1. amorphous In-Ga-Zn-O (In:Ga:Zn = 2:3:1), In atom (bonded to 6 O; to 5 O without the defect; 3.71 Å from the defect) at interstitial H (charge -1; as a hydroxyl; nearest metals Ga at 2.1 Å, Ga at 2.3 Å, In at 2.4 Å, Zn at 2.7 Å and Zn at 3.2 Å): LAK on r2SCAN geometries (remark: such values missed their lab check, which had only other elements; a learned potential made the glass; the structure isn't a minimum in HSE06; metals trap two of the electrons, and in HSE06 such forms are almost never as stable as charge +1; the sign means little, as η is near 1) QCC C_Q for In-115 -232 MHz
2. O replacing a dangling-bond N atom whose three back-bonds go to Ga, near the SiO$_2$/GaN interface on the polar faces of GaN, 1.1 Å into the GaN from interface 2, the N face, (000-1), of GaN against SiO2: DFT-HSE06 (remark: one site in one model; not checked against measurements) E$_{pass}$ with O$_2$ and N$_2$ molecules, E$_F$ at midgap of GaN, negative means exothermic -4.38 eV
3. amorphous form of Ga$_2$O$_3$, O atom (bonded to 3 Ga; 2.68 Å from the defect) (the higher in coupling of 2 such) at an O vacancy with one H 2.5 Å away (charge -1; as H on metal; the missing O was bonded to 3 Ga; the metals nearest to the vacant site are Ga at 1.1 Å, Ga at 1.6 Å, Ga at 2.5 Å, Ga at 3.1 Å and Ga at 3.4 Å): DFT-r2SCAN (remark: such values missed their lab check; a learned potential made the glass; metals trap two of the electrons) ¹⁷O quadrupolar coupling constant C_Q 5.36 MHz, η$_Q$ 0.59
4. MoS2, recoiling Mo atom, 2H polytype, bonded to 6 S, 150-atom cell at 0 K, at r2SCAN+rVV10's lattice, kicked about 3° off the line of one of its bonds, away from that neighbour, 42° from pointing at a bonded neighbour, 47° from the c axis, on a line that passes 1.3 Å from the S atom 3.8 Å ahead, one trajectory after a recoil of 27.1 eV: r2SCAN molecular dynamics E$_{pot}$(t = 5.93 fs) − E$_{pot}$(perfect crystal) 2.37 eV, E$_{pot}$(t = 9.17 fs) − E$_{pot}$(perfect crystal) 5.06 eV, E$_{pot}$(t = 14.51 fs) − E$_{pot}$(perfect crystal) 8.53 eV, E$_{pot}$(t = 20.7 fs) − E$_{pot}$(perfect crystal) 8.87 eV, E$_{pot}$(t = 29.83 fs) − E$_{pot}$(perfect crystal) 9.83 eV, E$_{pot}$(t = 45.23 fs) − E$_{pot}$(perfect crystal) 16.05 eV
5. intact Al-O bond near the Al$_2$O$_3$/4H-SiC interface on the (0001) face, 1.3 Å into the amorphous Al2O3 from interface 1, the Si face, (0001), of 4H-SiC against Al2O3, total charge 0, reaction: among the atoms of Al-O + HF, a step that breaks O-H and forms O-H: RPBE (remark: one path at one site in one model; not checked against measurements) initial-state energy on the reaction path, measured from the bare neutral site and isolated HF -0.02 eV, final-state energy relative to the isolated neutral site and gas-phase HF 0.35 eV
6. free-standing (010) slab of nonpolar orthorhombic (Pbcn) HfO$_2$ with 6 cation layers, indexed on a 4.9 × 5.7 × 5.2 Å cell, with 1 H2O taken up on each face per 25 Å² cell: r2SCAN+rVV10 (remark: not checked against measurements; it may have no barrier to the lower form; only metastable) average bond length d$_{avg}$ of surface O coordinated to 2 metal atoms 2.03 angstrom, mean Bader charge q$_B$ of μ_2-O at the surface -1.31 e, average bond length d$_{avg}$ of surface O coordinated to 3 metal atoms 2.08 angstrom, mean Bader charge q$_B$ of μ_3-O at the surface -1.32 e, average metal–H$_2$O bond length of surface μ_1-H$_2$O 2.25 angstrom, average Bader charge of surface H$_2$O bonded to 1 cation 0.01 e
7. amorphous GaZnO_x (Ga/Zn = 5/1), O atom (bonded to 2 Ga and 1 Zn at 1.80 to 1.97 Å), defect-free, quenched sample 7: DFT-r2SCAN (remark: such values missed their lab check; a learned potential made the glass) ¹⁷O quadrupolar coupling constant C_Q 4.89 MHz, η$_Q$ 0.70
8. Ge–O bond breaking by HF(aq) in the oxide of SiGe modeled as a Ge(OH)F$_2$-OSiH$_3$ cluster, 3 further explicit waters, etchant at 1 mol/L, associative path: r2SCAN-D4/SMD//B3LYP-D4 (remark: this method missed its lab check; the change with temperature is unreliable; another path, with a much lower barrier, may be taken instead) common logarithm of the transition-state theory (TST) rate per bond per second in 1 molar etchant at 80 °C 6.9
9. Ge(111):H (1 H per top Ge), etch step (*Ge)SiH2(OH) + H2O(g) → *GeH + SiH2(OH)2(g) (H2O breaking the last Si-Ge back bond), 1.25 nm² cell: transition-state theory on rev-vdW-DF2//r2SCAN+rVV10 (remark: r2SCAN+rVV10 missed its lab check on barriers) log₁₀[r(1 Torr, 25 °C)/s⁻¹] for reaction from the gas phase (r per free site) -11.1, log₁₀[r(1 Torr, 250 °C)/s⁻¹] for reaction from the gas phase (r per free site) -5.4, log₁₀[r(1 Torr, 600 °C)/s⁻¹] for reaction from the gas phase (r per free site) -2.3, base-10 logarithm of the first-order rate constant in s⁻¹ for reaction of the adsorbed reactant at 25 °C -7.1, base-10 logarithm of the first-order rate constant in s⁻¹ for reaction of the adsorbed reactant at 250 °C 0.7, base-10 logarithm of the first-order rate constant in s⁻¹ for reaction of the adsorbed reactant at 600 °C 4.9
10. amorphous In-Ga-Zn oxide (In:Ga:Zn = 10:1:1), O atom (bonded to 3 In; 2.61 Å from the defect) at an O vacancy with one H 2.5 Å away (charge -1; as H on metal; the missing O was bonded to 3 In and 1 Ga; the metals nearest to the vacant site are Ga at 1.6 Å, In at 2.1 Å, In at 2.2 Å, In at 2.4 Å and In at 3.6 Å): DFT-r2SCAN (remark: not checked against measurements; a learned potential made the glass; the structure isn't a minimum in HSE06; metals trap two of the electrons, and in HSE06 such forms are almost never as stable as charge +1; without the cell's charged background, about 0.2 eV higher per unit of positive charge; with the core hole its sign may differ) initial-state ΔBE(O 1s) vs. the O mean in the defect-free film -0.24 eV, defect-induced initial-state shift in the O 1s binding energy of the same atom -0.07 eV
11. the reaction HCOOH* → HCOO* + H* on Ru(10-15) precovered with 1.8 (Cp) per nm², 1.69 nm² cell: RPBE//rev-vdW-DF2 (remark: not checked against measurements) reaction energy for separately adsorbed reactants and products -1.42 eV
12. 2-atom Au nanocluster on bare Si-Co-Si-terminated CoSi$_2$(111), lowest form found, unreacted with the surface: RPBE (remark: the same calculation in r2SCAN+rVV10 missed its lab check) energy gain per atom on clustering of isolated adatoms (positive if clustering is favourable) -0.26 eV, detachment energy of one atom to an isolated adatom -0.51 eV, energy per atom above the bulk-metal reference -0.20 eV, binding energy per atom relative to free atoms (positive = bound) 2.66 eV
13. reaction of H$_3$O⁺(aq) with the SiO$_2$ model cluster Si(OH)F$_2$-OSiH$_3$ that hydrolyzes the Si–O bond, 2 further explicit waters, etchant at 1 mol/L, associative path: DLPNO-CCSD(T)/CBS//B3LYP-D4 plus ωB97M-V/SMD solvation (remark: this method missed its lab check; probably too high, as the hydronium must stay beside the bond) complexation free energy at 25 °C (reactant complex minus separated reactants) 29.3 kJ/mol, free energy of the Si–O bond-forming transition state TS1 relative to the isolated reactants at 25 °C 60.9 kJ/mol, free energy of intermediate 1 (adduct) at 25 °C with respect to the separated reactants 56.1 kJ/mol, ΔG of TS2 vs. separated reactants (H transfer, 25 °C) 84.0 kJ/mol, second-intermediate free energy referenced to the free reactants (adduct, 25 °C) 77.9 kJ/mol, ΔG‡ for H transfer via TS3 measured from the separated reactants at 25 °C 81.8 kJ/mol
14. bilayer of GaSe-type GaInS2 (S-Ga-In-S from the bottom) on SnSe2 sliding from AbC AccA to AbC BaaB stacking, sites lettered from the bottom, anions in capitals, strained to a common lattice: optB86b-vdW (remark: not checked against measurements) lattice const. 3.774 angstrom, change in the electrostatic potential rise from the vacuum below to the vacuum above -56.6 mV, 2D switchable OOP polarization (half the absolute change in dipole moment per area) 0.250 pC/m
15. wurtzite GaN [P63mc], Ge on Ga's site next to Zn on Ga's site, charge 0, atom: Ge with 4 N at 1.85 to 1.89 Å, part of the defect: HSE06 ΔSCF on r2SCAN geometries (remark: such values missed their lab check) Ge 2p binding energy minus that of germanium substituting for gallium in charge state +1 -0.51 eV
16. amorphous InGaO_x (In/Ga = 3/1), Ga atom (bonded to 5 O at 1.86 to 2.11 Å), defect-free, quenched sample 5: HSE06 on r2SCAN geometries (remark: such values missed their lab check; a learned potential made the glass) gallium-71 quadrupolar coupling C_Q -12.6 MHz
17. amorphous In-Ga-Zn oxide (In:Ga:Zn = 5:1:3), Zn atom (bonded to 4 O; 2.78 Å from the defect) at interstitial H (charge -1; as H on metal; nearest metals In at 1.8 Å, In at 1.9 Å, Zn at 2.8 Å, Ga at 2.9 Å and Zn at 3.2 Å): HSE06 on r2SCAN geometries (remark: such values missed their lab check; a learned potential made the glass; usually not the lowest form at this charge) ⁶⁷Zn C_Q -20.1 MHz
18. Sn substituting for Al at the coincidence interface of Al-terminated θ-CuAl2(001) with TiN(001), one solute atom per 0.72 nm², matched at 1:4 surface cells, rotated by 0°, TiN strained by 0.3% and 0.3%: RPBE (remark: the same calculation in r2SCAN missed its lab check; an idealized interface, with no sites tried inside the TiN) solute-induced change in the work of separation per solute atom in the Rice-Wang model, solute on the CuAl$_2$ side after fracture (negative = embrittling) -0.97 eV
19. amorphous GeSe$_2$ network, one CH4 molecule, at one cell's lowest site, centred 3.27 Å from the nearest atom of the undisturbed glass, closest contact H to Se 2.88 Å: PBE0-D3(BJ) on r2SCAN+rVV10 geometries (remark: not checked against measurements; a learned potential made the glass) E(host + dissolved gas) − E(host) − E(free gas) -0.30 eV
20. OH-terminated amorphous InGaZnO$_4$ (6.9 OH nm⁻²), F atom (in a molecule with no bond to the surface; bonded to Cl; accepting an H bond from O; one of 2 alike) of intact adsorbed ClF3, coverage 0.86 per nm²: r2SCAN+rVV10 (remark: one small patch, and a learned potential made the glass; the surface is metastable, as it has a lower form; at best metastable, as a reacted form is lower) F–Cl bond length 1.75 angstrom, length of the hydrogen bond accepted from oxygen, measured between H and the acceptor 2.02 angstrom, height h above the top non-H atom of the adsorbate-free slab 0.7 angstrom
21. amorphous InGaO_x (In/Ga = 1/5), O atom (bonded to 1 In and 2 Ga; 3.74 Å from the defect) at interstitial H (charge +1; as a hydroxyl; nearest metals Ga at 2.4 Å, Ga at 2.6 Å, Ga at 2.9 Å, Ga at 2.9 Å and In at 3.1 Å): HSE06 on r2SCAN geometries (remark: such values missed their lab check; a learned potential made the glass; includes a lasting rearrangement of the glass) ¹⁷O quadrupolar coupling constant C_Q 5.03 MHz
22. P-4m2 phase of InAlP$_2$ with zinc substituted for 3.12% of its indium atoms (3.4×10²⁰ dopants per cm³), ordered alloy, periodic array of neutral dopants, at the undoped r2SCAN lattice, no spin-orbit coupling: LAK on r2SCAN geometries (remark: not checked against measurements) distance of the Fermi level below the top of the valence band when as many holes are added to the undoped host's rigid bands 0.142 eV, rigid-band density of states at the Fermi level of the undoped host at the same hole concentration 4.5e+21 per eV per cm³
23. hydroxylated m-ZrO$_2$($\bar{1}$11) at a bridging OH coverage of 4.5 nm⁻², C atom (bonded to 2 O and C) of intact adsorbed EtCOOH, coverage 0.75 per nm²: r2SCAN on r2SCAN+rVV10 geometries (remark: at best metastable, as a reacted form is lower; a bond of the surface opens) net Bader charge of the carbon atom in the ground state 1.64 e
24. the gas-phase reaction MoH2Cp2 + SiF(OH)(OSiH3)2 → MoH(OSiF(OSiH3)2)Cp2 + H2, second reactant: a molecular model of a silanol beside a fluoride; surface modeled: silica: ωB97X-D3(BJ) r(Mo–O) for the bond formed in the first product 2.08 angstrom, Mayer bond index for the Mo-O bond formed in the first product 0.58, Hirshfeld charge q(Mo) in the first product 0.51 e, length of the hydrogen–hydrogen bond formed in the second reaction product 0.76 angstrom, Mayer bond order of the new H-H bond in the second product 1.00
25. α-cristobalite SiO$_2$(101) slab bearing 4.9 single silanols (≡Si-OH) per square nanometer of surface, band of the bend of OH bonded to Mo and Si (one mode per cell) at the reacting site after the step O-MoOCl3* + H → O-MoOCl2* + HCl (earlier: MoOCl4 binds at O-H and loses Cl as HCl), 1.6 nm² cell: DFT-PBEsol (remark: such values missed their lab check in r2SCAN+rVV10; the product may have lower forms) harmonic vibrational wavenumber ν̃ 1080 cm⁻¹
26. single interstitial K atom in a-W$_{50}$Si$_{20}$N$_{30}$, relaxed from the largest voids, mean over sites: DFT-r2SCAN (remark: a learned potential made the glass) net atomic charge of K at its resting site from Bader analysis 0.64 e, Bader volume of K at its equilibrium site 13.6 Å^3, K magnetic moment at the energy minimum 0 μ_B, separation of the potassium atom from its closest neighbor in the relaxed state 2.48 angstrom
27. Ru$_{60}$Si$_{15}$O$_{25}$ with an amorphous structure, melt-quenched, atoms at rest: r2SCAN + Kubo-Greenwood on PBEsol geometries (remark: this method missed its lab check on glasses; its elements have begun to separate, so it may depend on the cell's size; not fully relaxed; a learned potential made the glass) resistivity at 0 K 199 μΩ cm
28. β-phase Si$_3$N$_4$(0001) at coverages of 6.0 NH$_2$ nm⁻² and 6.0 NH nm⁻², reaction N-H* + W(NtBu)2(NMe2)2 → N-W(NtBu)(NHtBu)(NMe2)2* (addition across a double bond), 1.50 nm² cell: r2SCAN+rVV10 (remark: not checked against measurements) E$_{ads}$ before reaction (negative = bound) -0.84 eV, reaction energy ΔE (separated reactants → product) -0.05 eV, reaction energy referenced to the separated reactants, for the most favourable site found -0.35 eV
29. ZrSiO4 [I41/amd], La on Zr's site, charge +1, spin 1, about C1 symmetry, nucleus: La with 8 O at 2.30 to 2.60 Å, part of the defect, 4.86 Å from the atom with the most spin: r2SCAN on HSE06 geometries (remark: the defect's images may have set the spin's place) ∫(ρ↑ − ρ↓) dV over the atom's Voronoi cell 0.013 electrons
30. Si on C's site near the interface of nitrided SiO2 on the polar faces of 4H-SiC, 0.4 Å into the 4H-SiC from interface 2, the C face, (000-1), of 4H-SiC against nitrided SiO2, at a site bonded to 1 O + 3 Si: DFT-r2SCAN (remark: one site in one model; includes a wider rearrangement of the stack; not converged with the cell's size; the same calculation in HSE06 missed its lab check) Hubbard U of the defect level, U_eff, with q = +1 as the middle charge state 0.67 eV
31. cubic gallium arsenide, H$_{\mathrm{i}}$–Se$_{\mathrm{As}}$ pair, net spin 0 μB at charge +2 and 1 μB at charge +1, in a metastable form at charge +1: DD-r2SCAN (remark: one charge is never the lowest (negative U); the pair isn't bound at some charges; such values missed their lab check) emission bandwidth at 0 K for hole capture by a center of charge +1 0.20 eV
32. CdF$_2$(111), reaction Cd(OCH3)* + F* → Cd vacancy + CdF(OCH3)(g) at a top Cd atom (originally bonded to 7 F), 1.50 nm² cell: RPBE//r2SCAN+rVV10 (remark: not checked against measurements; a state may be metastable) desorption energy of the etching product 2.39 eV